Calculated properties

Calculations on TaNbAsP in #25 (-1% biaxial strain in the (001) plane) with r²SCAN yield an electronic density of states near the Fermi level (within about 0.2 eV) of 0.106 states/eV per atom, a strain energy per atom of 3.994 meV per atom and a mean in-plane normal stress in the tension-positive convention of -3.766 GPa.
Calculations on ScAg2In4 in P4/mmm with HSE06 yield an electronic density of states near the Fermi level (within about 0.2 eV) of 0.317 states/eV per atom.
With LDA, we obtain for Mo3Bi in Pm-3n (remark: doubtful) an electronic density of states near the Fermi level (within about 0.2 eV) of 0.786 states/eV per atom.
Calculations on TiZrTa₂N₄ in #25 with AM05 yield an electronic density of states near the Fermi level (within about 0.2 eV) of 0.359 states/eV per atom.
Calculations on argentic fluoride (AgF₂) in #14 (+1% biaxial strain in the (001) plane, other dimensions held) with AM05 yield an electronic density of states near the Fermi level (within about 0.2 eV) of 0.435 states/eV per atom.
Calculations on LaZnPb in #186 with PBEsol yield an electronic density of states near the Fermi level (within about 0.2 eV) of 0.693 states/eV per atom, a shear modulus (VRH average) of 26.72 GPa, a modulus of elasticity (Hill average) of 69.28 GPa, an elastic constant C11 of 105.7 GPa, an elastic constant C12 of 38.58 GPa and an elastic constant C13 of 51.61 GPa.
Calculations on YSc₃C₂Se₂ in #156 with PBEsol yield an electronic density of states near the Fermi level (within about 0.2 eV) of 0.101 states/eV per atom, a shear modulus (VRH average) of 81.46 GPa, a modulus of elasticity (Hill average) of 198.8 GPa, an elastic constant C11 of 216.7 GPa, an elastic constant C12 of 67.14 GPa and an elastic constant C13 of 64.78 GPa.
With LDA, we obtain for InGaSe2 in R3m (on the lattice of InAlSe2) an electronic density of states near the Fermi level (within about 0.2 eV) of 0.242 states/eV per atom and a mean Fermi velocity ⟨vF⟩ of 6.238 10⁵ m/s.
With r²SCAN, we obtain for Hf2NbCN2 in Imm2 an electronic density of states near the Fermi level (within about 0.2 eV) of 0.299 states/eV per atom, a direction-averaged Drude plasma frequency of 6.468 eV and a product of resistivity and electron mean free path, averaged over directions of 9.728 10⁻¹⁶ Ω m².
With HSE06, we obtain for TiO in P-6m2 an electronic density of states near the Fermi level (within about 0.2 eV) of 0.015 states/eV per atom.
With GFN1-xTB (tight binding), we obtain for SnCGeSi₅ in #25 (+2.25% shear strain between [001] and [010]) an electronic density of states near the Fermi level (within about 0.2 eV) of 0.099 states/eV per atom, a strain energy per atom of 1.487 meV per atom and a σ_shear of 1.037 GPa.
With r²SCAN+SOC, we obtain for palladium monosilicide (PdSi) in #129 an electronic density of states near the Fermi level (within about 0.2 eV) of 0.229 states/eV per atom.